DFT results

## Sc5Mg2Pt2Ag (space group P4/mbm)
r2SCAN results
⟨V_Bader⟩(Sc): 13.8 Å³
⟨V_Bader⟩(Mg): 16.9 Å³
⟨V_Bader⟩(Pt): 39.4 Å³
⟨V_Bader⟩(Ag): 35.2 Å³

## YNi2Ga3 (space group P6/mmm)
r2SCAN results
plasma frequency ω_p: 5.01 eV
√⟨v_F²⟩: 5.95 ×10⁵ m/s
ρ·λ: 12.4 ×10⁻¹⁶ Ω m²
lowest plasma frequency ω_p: 4.96 eV
max. plasma freq.: 5.12 eV
ρλ along the most favorable axis: 12.3 ×10⁻¹⁶ Ω m²